When SiH3Cl adsorbed on Ni-terminated δ-Ni2Si(100) (axes b < a < c) is calculated with optB88-vdW//rev-vdW-DF2 (remark: the same calculation in rev-vdW-DF2 missed its lab check on binding energies), the harmonic free energy of adsorption at 10 Pa (200 °C) is -0.47 eV, the harmonic free energy of adsorption at 10 Pa (300 °C) is -0.21 eV and the harmonic free energy of adsorption at 10 Pa (400 °C) is 0.04 eV.
When C2H2* on W(110) is calculated with optB88-vdW//rev-vdW-DF2 (remark: the same calculation in rev-vdW-DF2 missed its lab check on binding energies), the harmonic free energy of adsorption at 10 Pa (200 °C) is -3.06 eV, the harmonic free energy of adsorption at 10 Pa (300 °C) is -2.80 eV and the harmonic free energy of adsorption at 10 Pa (400 °C) is -2.54 eV.
When Rh(CH2CHCH2)3* on Rh(111) is calculated with rev-vdW-DF2 (remark: this method missed its lab check on binding energies), the harmonic free energy of adsorption at 10 Pa (200 °C) is 0.03 eV, the harmonic free energy of adsorption at 10 Pa (300 °C) is 0.30 eV and the harmonic free energy of adsorption at 10 Pa (400 °C) is 0.56 eV.
We ran r2SCAN+rVV10//rev-vdW-DF2 on HfCl3* on Hf/N-terminated HfN(100) (remark: the same calculation in rev-vdW-DF2 missed its lab check on binding energies) and found that its harmonic free energy of adsorption at 10 Pa (200 °C) is -3.11 eV, its harmonic free energy of adsorption at 10 Pa (300 °C) is -2.82 eV and its harmonic free energy of adsorption at 10 Pa (400 °C) is -2.53 eV.